Calculated properties

Crystal  Space group  Theory  Result
Fe2Rh3Cu  P-3m1, No. 164  DFT-r2SCAN  mean Bader effective charge QB of Fe 0.71 e; mean Bader effective charge QB of Rh -0.52 e; mean Bader effective charge QB of Cu 0.15 e
La3RuAl3Sn2  P-62m, No. 189  DFT-r2SCAN  mean Bader effective charge QB of La 1.35 e; mean Bader effective charge QB of Ru -2.21 e; mean Bader effective charge QB of Al 0.44 e; mean Bader effective charge QB of Sn -1.57 e
PdPtAu2  R3m, No. 160  DFT-r2SCAN  mean Bader effective charge QB of Pd 0.05 e; mean Bader effective charge QB of Pt -0.07 e; mean Bader effective charge QB of Au 0.01 e
La6RhPt2  P2_1/c, No. 14  DFT-r2SCAN  mean Bader effective charge QB of La 0.99 e; mean Bader effective charge QB of Rh -1.75 e; mean Bader effective charge QB of Pt -2.10 e
C22H34I6N2Pd2  P-1, No. 2  r2SCAN+rVV10  mean Bader effective charge QB of N -1.33 e; mean Bader effective charge QB of H 0.04 e; mean Bader effective charge QB of Pd 0.15 e; mean Bader effective charge QB of C 0.12 e; mean Bader effective charge QB of I -0.29 e
TiCr2Mn3  P4/mmm, No. 123  DFT-r2SCAN  mean Bader effective charge QB of Ti 1.02 e; mean Bader effective charge QB of Cr 0.15 e; mean Bader effective charge QB of Mn -0.44 e
CmSiBO5  P3_1, No. 144  DFT-r2SCAN  average QTAIM charge on Cm 2.26 e; mean Bader effective charge QB of Si 3.31 e; mean Bader effective charge QB of B 2.44 e; mean Bader effective charge QB of O -1.60 e
Pd5Cu4Au  P4/mmm, No. 123  DFT-r2SCAN  mean Bader effective charge QB of Pd -0.19 e; mean Bader effective charge QB of Cu 0.26 e; mean Bader effective charge QB of Au -0.11 e
Ba6RhPdAu2  R3, No. 146  DFT-r2SCAN  mean Bader effective charge QB of Ba 1.04 e; mean Bader effective charge QB of Rh -1.84 e; mean Bader effective charge QB of Pd -1.57 e; mean Bader effective charge QB of Au -1.41 e
NaAu(IO3)4  P2_1/c, No. 14  DFT-r2SCAN  mean Bader effective charge QB of Na 0.90 e; mean Bader effective charge QB of Au 1.30 e; mean Bader effective charge QB of I 2.69 e; mean Bader effective charge QB of O -1.08 e
Ti3PdPt2ZnIn2  Amm2  DFT-r2SCAN  mean Bader effective charge QB of Ti 1.39 e; mean Bader effective charge QB of Pd -1.01 e; mean Bader effective charge QB of Pt -1.64 e; mean Bader effective charge QB of Zn 0.00 e; mean Bader effective charge QB of In 0.06 e
TiRhCuZn  F-43m, No. 216  DFT-r2SCAN  mean Bader effective charge QB of Ti 1.47 e; mean Bader effective charge QB of Rh -1.21 e; mean Bader effective charge QB of Cu -0.40 e; mean Bader effective charge QB of Zn 0.14 e
Sr2Pd6AsTe  Pmmn, No. 59  DFT-r2SCAN  mean Bader effective charge QB of Sr 1.45 e; mean Bader effective charge QB of Pd -0.43 e; mean Bader effective charge QB of As -0.16 e; mean Bader effective charge QB of Te -0.18 e
Fr6Co2O5  Cm  r2SCAN+U+rVV10  mean Bader effective charge QB of Fr 0.79 e; mean Bader effective charge QB of Co 1.04 e; mean Bader effective charge QB of O -1.36 e
Y2PdAl6Si4  R-3m, No. 166  DFT-r2SCAN  mean Bader effective charge QB of Y 1.66 e; mean Bader effective charge QB of Pd -3.84 e; mean Bader effective charge QB of Al 1.80 e; mean Bader effective charge QB of Si -2.57 e
InSbCl6  P3, No. 143  r2SCAN+rVV10  mean Bader effective charge QB of In 1.74 e; mean Bader effective charge QB of Sb 1.69 e; mean Bader effective charge QB of Cl -0.57 e
CuC10N2H6Br6  P-1, No. 2  r2SCAN+rVV10  mean Bader effective charge QB of Cu 0.94 e; mean Bader effective charge QB of C 0.22 e; mean Bader effective charge QB of N -1.32 e; mean Bader effective charge QB of H 0.12 e; mean Bader effective charge QB of Br -0.20 e
KPd2Bi2  C2/m, No. 12  r2SCAN+rVV10  mean Bader effective charge QB of K 0.77 e; mean Bader effective charge QB of Pd -0.50 e; mean Bader effective charge QB of Bi 0.12 e
MgIr4Ge6  I-42m  DFT-r2SCAN  mean Bader effective charge QB of Mg 1.64 e; mean Bader effective charge QB of Ir -1.06 e; mean Bader effective charge QB of Ge 0.43 e
Sm4Ge3S12  R3c  DFT-r2SCAN  mean Bader effective charge QB of Sm 2.00 e; mean Bader effective charge QB of Ge 1.44 e; mean Bader effective charge QB of S -1.03 e
Sc4CBi2N  P-3m1  DFT-r2SCAN  mean Bader effective charge QB of Sc 1.59 e; mean Bader effective charge QB of C -2.30 e; mean Bader effective charge QB of Bi -0.97 e; mean Bader effective charge QB of N -2.11 e
BaSrAs  P3m1, No. 156  r2SCAN+rVV10  mean Bader effective charge QB of Ba 1.06 e; mean Bader effective charge QB of Sr 0.97 e; mean Bader effective charge QB of As -2.02 e
Ti2TaAg  P4/mmm  DFT-r2SCAN  mean Bader effective charge QB of Ti 1.00 e; mean Bader effective charge QB of Ta -0.98 e; mean Bader effective charge QB of Ag -1.03 e
Sc4FeRu3  I4/mmm, No. 139  DFT-r2SCAN  mean Bader effective charge QB of Sc 1.47 e; mean Bader effective charge QB of Fe -0.84 e; mean Bader effective charge QB of Ru -1.68 e
Y3WO6(BO3)  P63  DFT-r2SCAN  mean Bader effective charge QB of Y 2.30 e; mean Bader effective charge QB of W 3.12 e; mean Bader effective charge QB of B 2.40 e; mean Bader effective charge QB of O -1.38 e
HfZr2Ni2Pd2As4  Pm  DFT-r2SCAN  mean Bader effective charge QB of Hf 1.70 e; mean Bader effective charge QB of Zr 1.66 e; mean Bader effective charge QB of Ni -0.21 e; mean Bader effective charge QB of Pd -0.49 e; mean Bader effective charge QB of As -0.91 e
CaZn2GaGe  Imm2, No. 44  DFT-r2SCAN  mean Bader effective charge QB of Ca 1.40 e; mean Bader effective charge QB of Zn -0.17 e; mean Bader effective charge QB of Ga -0.06 e; mean Bader effective charge QB of Ge -0.99 e
Rb3AgTe2  R-3c, No. 167  r2SCAN+rVV10  mean Bader effective charge QB of Rb 0.78 e; mean Bader effective charge QB of Ag -0.13 e; mean Bader effective charge QB of Te -1.10 e
Ba2PdGa5  Cmcm, No. 63  DFT-r2SCAN  mean Bader effective charge QB of Ba 1.20 e; mean Bader effective charge QB of Pd -0.91 e; mean Bader effective charge QB of Ga -0.30 e
TaFe5  Cmmm, No. 65  DFT-r2SCAN  mean Bader effective charge QB of Ta 0.85 e; mean Bader effective charge QB of Fe -0.17 e
CrPd4Pt3  Immm  DFT-r2SCAN  mean Bader effective charge QB of Cr 1.17 e; mean Bader effective charge QB of Pd -0.01 e; mean Bader effective charge QB of Pt -0.38 e
AuVO4  Cc  r2SCAN+rVV10  mean Bader effective charge QB of Au 1.31 e; mean Bader effective charge QB of V 2.24 e; mean Bader effective charge QB of O -0.89 e